Q: What does r2SCAN give for Pb<sub>2</sub>Br<sub>3</sub>F [C2/m]?
A: The bandgap (r2SCAN, SOC not included) is 2.85 eV.

Task: estimate the r2SCAN+U result for Rb<sub>2</sub>Tl<sub>3</sub>PuO<sub>6</sub> (rubidium thallium plutonium oxide) [C2/m].
Answer: electric field gradient (EFG) V<sub>zz</sub> at rubidium nuclei 5.52 ×10²¹ V/m², η of the EFG at Rb 0.37, Rb NQCC (absolute value) 17.8 MHz and highest Rb NQR frequency 9.12 MHz

Q: What does r2SCAN+SOC give for Na<sub>3</sub>PaSn<sub>2</sub>Te<sub>6</sub> (sodium protactinium tin telluride) [C2/m]?
A: The spin splitting of the valence band is 0.00 meV, the valence-band spin-splitting constant is 0.00 eV Å, the CB spin splitting is 0.00 meV and the conduction-band spin-splitting coefficient α is 0.00 eV Å.

Q: What does r2SCAN give for intermetallic NbFeIr [Imma]?
A: The niobium site moment is -0.33 μ_B, the iron site moment is 2.68 μ_B and the iridium site moment is 0.14 μ_B.